XeF2-adsorbed α-cristobalite SiO2 (101) surface, 4.9 single silanol groups/nm², coverage 0.61 per nm², reacted: split into XeOHF (with OH from the surface, unbound) and F (on Si), 1 Xe-F bond opened
functional: rev-vdW-DF2//r²SCAN+rVV10
remark: the same calculation in r2SCAN+rVV10 missed its lab check; other products may be lower
ΔE_ads, reactive, from the gas phase (exothermic < 0): -0.76 eV

AlMe2(OiPr) adsorbed on bare Si(100), with buckled dimers (p(2×2)), coverage 0.85 per nm², reacted: split into AlC4H10O (on Si) and CH3 (on Si), 1 Al-C bond opened
functional: r²SCAN+rVV10
remark: this method missed its lab check; counts from the monomer, though the vapour can be largely dimers; other products may be lower
ΔE_ads, reactive, from the gas phase (exothermic < 0): -3.57 eV